Compound; Symmetry; System; Method; Result
RbAu₃Ga₂; Pnma, no. 62; -; DFT-r2SCAN; "field gradient Vzz (Rb) -4.03 ×10²¹ V/m²; field gradient's asymmetry (Rb) 0.03; quadrupole coupling size (Rb) 13.0 MHz; highest NQR line (Rb) 6.50 MHz; field gradient Vzz (Ga) -3.20 ×10²¹ V/m²; field gradient's asymmetry (Ga) 0.67"
PtRh₂Te₂; Ibam, no. 72; -; DFT-r2SCAN; "interband ε2 (3 eV) 13; interband ε2 (5 eV) 7.5"
CeInOS₂; P4/nmm, no. 129; -; DFT-r2SCAN; "magnetisation 0.086 T; spin polarisation at Fermi level 77 %"
KSc(SO4)2; C2/m; -; DFT-HSE06; theoretical band gap 6.49 eV
V₃Ni₂Ir₃; Immm, no. 71; 193Ir Mössbauer spectrum; DFT-r2SCAN; mean isomer shift against Ir metal 1.33 mm/s
Y(SeO3)Cl; Pnma; -; r2SCAN shifted to the HSE06 gap; "onset of direct absorption at 1 per μm 6.10 eV; theoretical onset above band gap 0.08 eV; onset of direct absorption at 10 per μm 6.12 eV; direct absorption at 589 nm 0.00 per μm; efficiency of an ideal solar cell 0.5 μm thick by direct absorption 0.0 %"
CaScAgAu; P4mm, no. 99; -; DFT-r2SCAN; "mean Bader basin volume (Ca) 14.6 Å³; mean Bader basin volume (Sc) 11.5 Å³; mean Bader basin volume (Ag) 30.1 Å³; mean Bader basin volume (Au) 31.3 Å³"
Tl₂Mn₃Te₆; C2/m, no. 12; -; r2SCAN+rVV10; volume 29.4 Å³ per atom